Calculated properties

Task: estimate the HSE06 result for Sn2Ge3Te5 (space group R3m, rhombohedral).
Answer: computed band gap 0.6 eV

Task: estimate the r²SCAN+rVV10 result for B3AsSe2 (space group P3m1).
Answer: density 4.78 g/cm³, energy above competing phases 67 meV/atom and cohesive energy 4.69 eV/atom

Q: What does r²SCAN+D4 give for Al4O3(AsO4)2 (space group P-1, triclinic)?
A: The net magnetic moment is 0.0 μB per atom.

Q: What does r²SCAN+rVV10 give for K2Cd3Te4 (space group Pnma, orthorhombic)?
A: The shear modulus is 11 GPa and the Young's modulus is 27 GPa.

Q: What does r²SCAN, from the optical spectrum give for Ba9Sn5Br16 (space group P3m1, trigonal)?
A: The plasma energy of the free electrons is 2.38 eV.

Task: estimate the HSE06 result for beta-HfB2O5.
Answer: computed band gap 6.3 eV

Task: estimate the r²SCAN+rVV10 result for ZnBe4Te5 (space group I-4m2) (temperature: 300).
Answer: lattice thermal conductivity in its best direction at 300 K by the Boltzmann equation in r2SCAN 31.51 W/(m K), mean lattice thermal conductivity with one isotope of each element at 300 K by the Boltzmann equation in r2SCAN 31.79 W/(m K), share of the heat-carrying phonons' scattering that is by four-phonon collisions at 300 K by the Boltzmann equation in r2SCAN 9.3 %, free path beyond which half of the heat is carried at 300 K by the Boltzmann equation in r2SCAN 101.2 nm, lattice thermal conductivity along a at 300 K by the Boltzmann equation in r2SCAN 31.51 W/(m K) and lattice thermal conductivity along b at 300 K by the Boltzmann equation in r2SCAN 31.51 W/(m K)

Task: estimate the r²SCAN+rVV10 result for Y4Se3S (space group P4/mmm).
Answer: density 5.63 g/cm³, energy above competing phases 20 meV/atom, cohesive energy 5.66 eV/atom and states at Fermi level 0.47 per eV per atom